Calculated properties

YRh₄Ge₂ [P4₂/mnm, No. 136] by PET-OMAD-S (machine-learned potential) => volume 16 Å3/atom
Sc₅Te₃ [P6₃/mcm, No. 193] by r2SCAN+rVV10 => D(E) averaged from about 0.4 eV below to about 0.4 eV above EF 0.792 states/eV per atom
Mn₆Fe₅Ge [Cmmm, No. 65] by PBEsol => magnetic moment 1.4 μ_B/atom
γ′-GaSe, atomically thin sheet, 1 layer by HSE06+D3 => cleavage energy 0.2 J/m^2
Ga8PAs6Sb [Pm], Se substituting for As (site 6 of 6), 1 in 12 by r2SCAN (remark: doubtful) => substitution energy 0.4 eV
Mg₂RhNiSb₂ [Ibam, No. 72], (0 1 0) surface plane, 6.2 Å film by HISS => calculated band-gap energy 0.0 eV
Rb₅AgSb₂ [R3̄m, No. 166] by HSE06 => calculated largest energy gap near the Fermi level 1.245 eV, calculated energy gap between occupied and unoccupied states 1.245 eV
L12 Ni₃Ge by TPSS => D(E) averaged from about 0.4 eV below to about 0.4 eV above EF 0.670 states/eV per atom
Rh₂Au₃Zn₄ [P3̄m1, No. 164], (0001) surface plane, 8.2 Å film by r2SCAN => D(E) averaged from about 0.2 eV below to about 0.2 eV above EF 0.436 states/eV per atom
NbRu₃ [P6₃/mmc, No. 194], (0001) surface plane, 6.5 Å film by HSE06 (remark: doubtful: it includes the strain energy of another functional's geometry) => γ_surf 2.5 J/m^2
Mg₂SiO₄ [P3̄m1, No. 164], Fe_Si, 1 in 6 by PBEsol+U (remark: doubtful) => calculated largest energy gap near the Fermi level 2.491 eV; vs experiment: undoped Mg2SiO4 (forsterite, Pnma): band gap = 8.7 eV (300 K, normal-incidence specular reflectance)
MgTaN₂ [I4₁/amd, No. 141], (1 0 1) surface plane, 3.8 Å film by MS-B86bl (remark: doubtful: it includes the strain energy of another functional's geometry) => γ_surf 2.3 J/m^2